0.25 ML O(fcc)/Ir(111)-(2×2), reacted Mo(CO)6 (split into C5MoO5 (on Ir and O) and CO (on Ir)), surface coverage 0.98 nm⁻²
functional: r2SCAN on r2SCAN+rVV10 geometries
remark: other products may be lower
adsorbate-modified work function: 5.81 eV

Ru(0001)-p(2×2)-O (θ = 1/4, hcp sites), reacted HfCp2Me2 (split into C11H13Hf (on O) and CH3 (on Ru)), surface coverage 0.99 nm⁻²
functional: r2SCAN on r2SCAN+rVV10 geometries
remark: other products may be lower
adsorbate-modified work function: 3.83 eV

bare W(110), intact adsorbed SiMe2(NMe2)2, coverage 0.88 per nm²
functional: r2SCAN on r2SCAN+rVV10 geometries
remark: at best metastable, as a reacted form is lower
adsorbate-modified work function: 3.06 eV

bare C54-TiSi2(001), reacted SiH2Cl2 (split into SiH2 (on Si and Ti) and 2 × Cl (on Ti)), coverage 0.64 per nm²
functional: r2SCAN on r2SCAN+rVV10 geometries
remark: the thin slab distorts; the surface is metastable, as it has a lower form; other products may be lower
adsorbate-modified work function: 4.45 eV